{"formula": "tetragonal GeGa₂Te₄", "sg": "I4̄m2, #119", "xc": "PET-OMat-S (machine-learned potential)", "lowest ω_opt(Γ) (< 0 if imaginary) [cm-1]": -95.96}
{"formula": "cubic TiNF", "sg": "F4̄3m, #216", "xc": "DFT (PBEsol)", "lowest ω_opt(Γ) (< 0 if imaginary) [cm-1]": 174.0, "average high-frequency dielectric constant": 10.75, "static refractive index n(0) averaged over directions": 3.278, "birefringence n_∥ − n_⊥ relative to the optic axis": 0.000}